First-principles data

- P2Ru2Ta3 (P4/mmm, No. 123), interstitial He atom (He_i): DFT (r2SCAN) (remark: in a cell of 14 atoms) Eb of one added He atom -0.84 eV, volume occupied by a single inserted He atom 93.1 Å^3
- InPt2Th (P6_3/mmc, No. 194), interstitial He atom (He_i): DFT (r2SCAN) Eb of one added He atom -1.37 eV, volume occupied by a single inserted He atom 3.2 Å^3, change in total magnetic moment of the cell on adding one He atom 0.00 μ_B